{"compound": "ordered Ta0.25Nb0.75Co2Al", "space_group": "Pm-3m", "method": "MACE-MPA-0 (machine-learned potential)", "lowest optical phonon frequency at Γ (imaginary shown as negative) [1/cm]": 71.86}
{"compound": "MoMnGaC", "space_group": "P-3m1", "method": "PBEsol", "lowest optical phonon frequency at Γ (imaginary shown as negative) [1/cm]": 83.24}
{"compound": "Cd5MgS5Te", "space_group": "P3m1", "method": "MACE-MPA-0 (machine-learned potential)", "lowest optical phonon frequency at Γ (imaginary shown as negative) [1/cm]": 21.70}
{"compound": "FePtAuCu", "space_group": "I-4m2", "method": "MACE-MPA-0 (machine-learned potential)", "lowest optical phonon frequency at Γ (imaginary shown as negative) [1/cm]": 84.61}